First-principles data

r2SCAN meta-GGA gives the neutral C vacancy in chromium gallium carbide (P6₃/mmc) (C-rich) an unrelaxed formation energy E_f of 1.72 eV and a change in net magnetic moment of 0.0 Bohr magnetons.
r2SCAN meta-GGA gives the neutral La vacancy in double perovskite La₂ZnPtO₆ (La-rich) an unrelaxed formation energy E_f of 13.31 eV and a change in net magnetic moment of 2.9 Bohr magnetons.
r2SCAN meta-GGA gives the neutral Cd vacancy in ordered Cd₀.₁₂₅Zn₀.₈₇₅Se (F4̄3m) (Cd-rich) an unrelaxed formation energy E_f of 3.77 eV.
r2SCAN+rVV10 gives the neutral Br vacancy in InSn₂Br₅ (I4/mcm) (4c site (0, 0, 0), under Br-rich conditions) an unrelaxed formation energy E_f of 3.17 eV and a change in net magnetic moment of 1 Bohr magnetons.
r2SCAN meta-GGA predicts that the neutral S vacancy in NdCrS₃ (Pnma) (4c site (0.48, 0.25, 0.11), under S-rich conditions) has an unrelaxed formation energy E_f of 3.09 eV and a change in net magnetisation with 4f moments omitted of 0.0 Bohr magnetons.
r2SCAN meta-GGA predicts that the neutral Li vacancy in LiEr₃Hg₂ (Cmmm) (Li-rich) has an unrelaxed formation energy E_f of 0.98 eV.
r2SCAN meta-GGA gives the neutral O vacancy in Y₅Ru₂O₁₂ (C2/m) (Wyckoff position 4i (-0.0, 0, 0.31), O-rich limit) an unrelaxed formation energy E_f of 4.06 eV and a change in net magnetic moment of 0.0 Bohr magnetons.
r2SCAN+rVV10 predicts that the neutral Bi vacancy in trigonal magnesium bismuthide (Bi-rich) has an unrelaxed formation energy E_f of 2.63 eV.
r2SCAN meta-GGA gives the neutral Mg vacancy in Mg₅CdO₆ (C2/m) (Wyck. 4h, x/a = 0, y/b = 0.17, z/c = 0.5, Mg-rich chemical potentials) an unrelaxed formation energy E_f of 9.84 eV.
r2SCAN meta-GGA predicts that a neutral Zr vacancy in ZrTiN2 (P4/mmm) (Zr-rich) has an unrelaxed formation energy E_f of 4.43 eV and a change in net magnetic moment of 0.0 Bohr magnetons.
r2SCAN+rVV10 gives the neutral Se vacancy in ordered CdTe₀.₅Se₀.₅ (P4̄m2) (Se-rich) an unrelaxed formation energy E_f of 3.88 eV and a change in net magnetic moment of 0.0 Bohr magnetons.
r2SCAN meta-GGA gives the neutral Nb vacancy in rock-salt niobium monocarbide (Nb-rich) an unrelaxed formation energy E_f of 4.89 eV and a change in net magnetic moment of 0.0 Bohr magnetons.